Calculated properties

## iron palladium (FePd) (space group R$\bar{3}$m, #166)
DFT (PBE) results
unit-cell parameter a: 2.720 angstrom
unit-cell parameter c: 13.04 angstrom
mass density: 9.681 g cm⁻³
mean NN distance: 2.681 angstrom
shortest interatomic distance d$_{min}$: 2.681 angstrom

## Ag$_{6}$Al$_{5}$InO$_{12}$ (space group P$\bar{3}$1m, #162)
DFT (PBEsol) results
E$_{form}$: -1.9 eV per atom

## ordered In$_{0.25}$Ga$_{0.25}$Al$_{0.5}$P (space group Cm, #8), (0 1 0) face, 5.9 Å film
DFT (PBEsol) results
mean NN distance: 2.362 angstrom
vertical distance between the film's topmost and bottommost nuclei: 4.531 angstrom
shortest interatomic distance d$_{min}$: 2.320 angstrom

## cristobalite-type boron orthophosphate, neutral P monovacancy, 30-atom cell, from the pure elements
DFT (r2SCAN) results
remark: doubtful: it includes the strain energy of another functional's geometry
ΔE$_{f}$: 16.7 eV